Computed values

Calculations on an O atom (bonded to 2 In, 1 Ga and 1 Zn; to 1 In, 1 Ga and 1 Zn without the defect; 2.65 Å from the defect) at an O vacancy with one H 3.7 Å away (charge -1; as H on metal; the missing O was bonded to 1 In, 1 Ga and 2 Zn; the metals nearest to the vacant site are Ga at 1.2 Å, Ga at 1.7 Å, Ga at 2.8 Å, Zn at 3.0 Å and In at 3.3 Å) in InGaZnO₄ quenched into the amorphous state at 3 K ps⁻¹ with LAK on r2SCAN geometries (remark: such values missed their lab check; a learned potential made the glass; it may ionize in a larger cell; metals trap two of the electrons, and in HSE06 such forms are almost never as stable as charge +1) yield a nuclear quadrupole coupling constant C_Q of ¹⁷O of -2.70 MHz.

Calculations on an O atom (bonded to 2 In, 1 Ga and 1 Zn at 1.96 to 2.18 Å) in amorphous multicomponent oxide with In, Ga and Zn cations in a mole ratio of 1:1:2 (pristine, quenched model 7) with r2SCAN with semicore states (remark: such values missed their lab check; a learned potential made the glass) yield a nuclear quadrupole coupling constant C_Q of ¹⁷O of 3.22 MHz.

Calculations on an O atom (bonded to 2 In and 1 Ga; 2.70 Å from the defect) at an O vacancy (charge 0; the missing O was bonded to 3 In and 1 Ga; nearest metals Ga at 1.6 Å, In at 2.1 Å, In at 2.6 Å, In at 2.6 Å and Ga at 3.6 Å) in amorphous In-Ga-O with In:Ga = 1:1 with LAK on r2SCAN geometries (remark: such values missed their lab check; a learned potential made the glass) yield a nuclear quadrupole coupling constant C_Q of ¹⁷O of 4.84 MHz.

Calculations on an O atom (bonded to 2 In and 1 Ga; 2.94 Å from the defect) at an O vacancy (charge +2; the missing O was bonded to 2 In and 1 Ga; nearest metals Ga at 2.0 Å, In at 2.0 Å, In at 2.5 Å, In at 3.4 Å and In at 3.4 Å) in amorphous In-Ga-O with In:Ga = 2:1 with LAK on r2SCAN geometries (remark: such values missed their lab check; a learned potential made the glass) yield a nuclear quadrupole coupling constant C_Q of ¹⁷O of 4.55 MHz.

Calculations on an O atom (bonded to 1 In and 2 Ga; 3.49 Å from the defect) at an O vacancy holding one H (charge -1; as H on metal; the missing O was bonded to 1 In and 2 Ga; nearest metals Ga at 1.6 Å, In at 1.7 Å, Ga at 2.1 Å, Ga at 3.2 Å and Ga at 3.8 Å) in amorphous In-Ga oxide (In:Ga = 1:2) with HSE06 on r2SCAN geometries (remark: such values missed their lab check; a learned potential made the glass; metals trap two of the electrons, and in HSE06 such forms are almost never as stable as charge +1) yield a nuclear quadrupole coupling constant C_Q of ¹⁷O of 5.47 MHz.

With LAK on r2SCAN geometries, we obtain for an O atom (bonded to 3 In and 1 Zn; 3.88 Å from the defect) at an O vacancy with one H 3.6 Å away (charge -1; as H on metal; the missing O was bonded to 3 In; the metals nearest to the vacant site are Ga at 1.7 Å, In at 1.7 Å, In at 2.3 Å, In at 3.1 Å and In at 3.1 Å) in amorphous multicomponent oxide with In, Ga and Zn cations in a mole ratio of 3:1:1 (remark: such values missed their lab check; a learned potential made the glass; it may ionize in a larger cell; metals trap two of the electrons, and in HSE06 such forms are almost never as stable as charge +1) a nuclear quadrupole coupling constant C_Q of ¹⁷O of -1.96 MHz.

Calculations on an O atom (bonded to 1 In and 2 Ga; 2.34 Å from the defect) at an O vacancy holding one H (charge -1; as H on metal; the missing O was bonded to 2 In and 2 Ga; nearest metals In at 1.6 Å, In at 2.1 Å, Ga at 2.2 Å, Ga at 2.3 Å and Zn at 3.4 Å) in amorphous In-Ga-Zn oxide (In:Ga:Zn = 2:3:1) with HSE06 on r2SCAN geometries (remark: such values missed their lab check; a learned potential made the glass; metals trap two of the electrons, and in HSE06 such forms are almost never as stable as charge +1) yield a nuclear quadrupole coupling constant C_Q of ¹⁷O of 5.07 MHz.

Calculations on an O atom (bonded to 4 In at 2.10 to 2.25 Å) in amorphous In-Ga-Zn oxide (In:Ga:Zn = 4:1:1) (defect-free, quenched sample 7) with r2SCAN with semicore states (remark: such values missed their lab check; a learned potential made the glass) yield a nuclear quadrupole coupling constant C_Q of ¹⁷O of -2.23 MHz.

Calculations on an O atom (neighbours Ga at 1.87 Å (which has 4 O), Ga at 1.92 Å (4 O), Ga at 1.92 Å (4 O); 2.08 Å from the defect) at an O vacancy (charge +2; the missing O was bonded to 4 Ga; nearest metals Ga at 2.0 Å, Ga at 2.1 Å, Ga at 2.3 Å, Ga at 2.4 Å and Ga at 3.6 Å) in amorphous Ga-Zn-O with Ga:Zn = 5:1 with HSE06 on r2SCAN geometries (remark: such values missed their lab check; a learned potential made the glass) yield a nuclear quadrupole coupling constant C_Q of ¹⁷O of 7.61 MHz and an EFG asymmetry parameter η of 0.16.

With HSE06 on r2SCAN geometries, we obtain for an O atom (bonded to 4 In; 3.71 Å from the defect) at interstitial H (charge -1; as H on metal; nearest metals In at 1.8 Å, In at 2.3 Å, In at 2.4 Å, In at 3.6 Å and In at 3.7 Å) in amorphous In-Zn-O with In:Zn = 5:1 (remark: such values missed their lab check; a learned potential made the glass; usually not the lowest form at this charge; includes a lasting rearrangement of the glass) a nuclear quadrupole coupling constant C_Q of ¹⁷O of 2.54 MHz.

Calculations on an O atom (bonded to 1 In, 1 Ga and 1 Zn; 3.05 Å from the defect) at an O vacancy (charge 0; the missing O was bonded to 2 In and 1 Ga; nearest metals In at 1.6 Å, Ga at 1.7 Å, In at 2.4 Å, Zn at 3.3 Å and In at 3.6 Å) in amorphous multicomponent oxide with In, Ga and Zn cations in a mole ratio of 5:1:6 with LAK on r2SCAN geometries (remark: such values missed their lab check; a learned potential made the glass; it may ionize in a larger cell) yield a nuclear quadrupole coupling constant C_Q of ¹⁷O of 3.97 MHz.

With HSE06 on r2SCAN geometries, we obtain for an O atom (bonded to 3 Ga and 1 Zn; to 2 Ga and 1 Zn without the defect; 2.30 Å from the defect) at an O vacancy holding one H (charge -1; as H on metal; the missing O was bonded to 1 In and 2 Ga; nearest metals In at 1.8 Å, Ga at 1.8 Å, Ga at 2.4 Å, Ga at 3.2 Å and Ga at 3.3 Å) in amorphous multicomponent oxide with In, Ga and Zn cations in a mole ratio of 1:4:1 (remark: such values missed their lab check; a learned potential made the glass; metals trap two of the electrons, and in HSE06 such forms are almost never as stable as charge +1) a nuclear quadrupole coupling constant C_Q of ¹⁷O of -3.20 MHz.

Calculations on an O atom (neighbours Zn at 2.04 Å (which has 4 O), In at 2.17 Å (5 O), In at 2.18 Å (5 O), In at 2.50 Å (5 O); 2.21 Å from the defect) at an O vacancy (charge +2; the missing O was bonded to 3 In and 1 Zn; nearest metals Zn at 2.1 Å, In at 2.4 Å, In at 2.5 Å, In at 3.0 Å and Zn at 3.7 Å) in amorphous In-Zn-O with In:Zn = 2:1 with LAK on r2SCAN geometries (remark: such values missed their lab check; a learned potential made the glass; includes a lasting rearrangement of the glass) yield a nuclear quadrupole coupling constant C_Q of ¹⁷O of 1.70 MHz and an EFG asymmetry parameter η of 0.48.

Calculations on an O atom (bonded to 2 In and 2 Zn at 1.99 to 2.21 Å) in amorphous multicomponent oxide with In, Ga and Zn cations in a mole ratio of 2:1:1 (pristine, quenched model 8) with r2SCAN with semicore states (remark: such values missed their lab check; a learned potential made the glass) yield a nuclear quadrupole coupling constant C_Q of ¹⁷O of -2.21 MHz.

With DFT (r2SCAN), we obtain for an O atom (bonded to 1 Ga and 3 Zn; 3.26 Å from the defect) at an O vacancy holding two H (charge 0; as two H on metals; the missing O was bonded to 2 Ga and 1 Zn; nearest metals Ga at 1.7 Å, Ga at 2.0 Å, Zn at 2.4 Å, Zn at 3.0 Å and Zn at 3.3 Å) in amorphous Ga-Zn-O with Ga:Zn = 1:1 (remark: such values missed their lab check; a learned potential made the glass) a nuclear quadrupole coupling constant C_Q of ¹⁷O of -2.65 MHz and an EFG asymmetry parameter η of 0.59.

Calculations on an O atom (bonded to 4 Zn at 1.94 to 2.00 Å) in amorphous In-Ga-Zn oxide (In:Ga:Zn = 1:3:6) (defect-free, quenched sample 5) with LAK on r2SCAN geometries (remark: such values missed their lab check; a learned potential made the glass) yield a nuclear quadrupole coupling constant C_Q of ¹⁷O of 1.51 MHz.